AgAlSe2 [P-4m2] by r²SCAN+SOC -> theoretical min. direct gap 1.242 eV [experimental value: AgAlSe2 (chalcopyrite, I-42d): band gap 2.55 eV]
ZrNi2Cd3 [P6/mmm] by PET-OMat-S (machine-learned potential) (remark: without LO-TO splitting) -> highest phonon wavenumber at q = 0 (without LO–TO splitting) 287 cm-1
B20 CoSi [P213], +2.4% uniaxial strain along [110] by PBEsol -> volume 10.7 Å^3/atom
Nb2H [C222] by LDA -> density of states within about 0.2 eV of the Fermi energy 0.588 states/eV per atom, mean carrier speed at the Fermi energy 5.080 10⁵ m/s
MgZrIrAl [F-43m] by LDA -> volume 16.0 Å^3/atom
TiSn3Se8 [P2/m], +3.6% uniaxial strain along [100] by HSEsol -> density of states within about 0.4 eV of the Fermi energy 0.160 states/eV per atom
ZrSnPtS6 [P3m1] by r²SCAN+D3(BJ) (remark: without LO-TO splitting) -> highest phonon wavenumber at q = 0 (without LO–TO splitting) 368 cm-1
Au2Al2Se3Te [C2] by OFR2 -> enthalpy of formation -0.45 eV atom⁻¹
RbNbS3 [Amm2] by optB88-vdW (remark: doubtful: it includes the strain energy of another functional's geometry) -> enthalpy of formation -1.23 eV atom⁻¹
Si5C3 [R3m], uniaxially strained by +1% along [0001] by r2SCAN -> lattice constant a 3.162 Å, lattice parameter c 34.60 Å, theoretical density 2.934 g/cm3, mean nearest-neighbour (NN) spacing 1.893 Å, shortest C–neighbor distance in the first coordination shell 1.643 Å, d_max from C to its first coordination shell 1.928 Å
TiCu2 [P6/mmm] by EAM (force field) -> volume 14.0 Å^3/atom
argutite (germanium dioxide), uniaxially strained by +0.8% along [110] by PBEsol -> theoretical min. direct gap 1.567 eV [experimental value: unstrained GeO2 (rutile, P42/mnm): optical gap 5.35 eV (direct-allowed transition)]